Simulation summary

β-Si3N4(0001) (NH2: 6.0 nm⁻², NH: 6.0 nm⁻²), band of the free N-H stretch of hydrogen-bonded NH2 bonded to Hf and Si (the higher in wavenumber of 2 such; one mode per cell) at the reacting site before the step N-H* + N-Hf(NH2)3* → (N)2Hf(NH2)2* + NH3 (earlier: HfCl4 binds at N-H and loses Cl as HCl, then NH3 replaces the grafted group's Cl with NH2, releasing HCl (three times)), supercell cross-section 1.5 nm²
functional: r2SCAN+rVV10
remark: not checked against measurements
absolute IR intensity A per cell (E-field perpendicular to the surface): 4.2 km/mol

Si(100)-(2×1), with one H on each dimer atom, band of the antisymmetric C-H stretch of CH2 bonded to two C (one mode per cell) at the reacting site after the step Si-H* + Ru(EtCp)(dmpd) → Si-Ru(EtCp)* + Hdmpd (dmpd = 2,4-dimethylpentadienyl), 1.2 nm² cell
functional: r2SCAN+rVV10
remark: not checked against measurements; the product may have lower forms
absolute IR intensity A per cell (E-field perpendicular to the surface): 0.5 km/mol